Simulation summary

Crystal	Case	Theory	Remark	Electron-impact total ionization cross section (TICS) at 70 eV [Å²]	Electron-impact total ionization cross section (TICS) at 100 eV [Å²]	Electron-impact total ionization cross section (TICS) at 200 eV [Å²]	Electron-impact total ionization cross section (TICS) at 500 eV [Å²]	Electron-impact total ionization cross section (TICS) at 1000 eV [Å²]
gaseous YH(NMe2)2	name: bis(dimethylamido)hydridoyttrium	binary-encounter-Bethe (BEB) theory on G0W0 levels//ωB97X-D3(BJ)	not checked against measurements	23.5	22.6	17.6	10.2	6.17